Simulation summary

| formula | system | theory | remark | result |
|---|---|---|---|---|
| gallium arsenide (GaAs) | interstitial Co atom (Coᵢ), charge +1, spin 1, about Td symmetry, nucleus: As with 4 Ga at 2.47 to 2.49 Å and 1 Co at 2.83 Å, 2.83 Å from the atom with the most spin, mean of 6 alike | PBEsol on HSE06 geometries | the isotropic part lacks core polarization; in a test radical the isotropic part was over 25% off the all-electron value | A_iso(⁷⁵As) 39.9 MHz; ⁷⁵As anisotropic HFCC (A∥ − A_iso)/2 5.25 MHz |
| gas-phase reaction of NiCl₂ with CH₃OH giving the oxidative-addition product NiH(CH₃O)Cl₂ | - | ωB97X-D3(BJ) | a species has a lower, rearranged form; a species is a high-lying triplet, not what would really form | ΔS of reaction at 1 bar and 298 K -122.0 J/(mol K); reaction zero-point energy change ΔE_ZPE -12.5 kJ mol⁻¹ |